Simulation summary

Task: estimate the r²SCAN result for Sn2S3Se in Imm2 (+1.5% biaxial strain in the (001) plane, other dimensions held).
Answer: mean nearest-neighbour distance 2.605 angstrom, shortest Sn nearest-neighbour distance 2.577 angstrom and maximum first-shell bond length around tin 2.720 angstrom

Task: estimate the PBE+D3(BJ) result for Bi2 Sb2 Se3 Te3 in Pm ([100]–[010] shear strain: +1.5%).
Answer: mean nearest-neighbour distance 2.942 angstrom, shortest Te nearest-neighbour distance 2.972 angstrom and maximum first-shell bond length around tellurium 3.217 angstrom